Within GGA-PBEsol, TiMnInC (P63mc) is found to have a cell volume per atom of 13.3 Å^3/atom.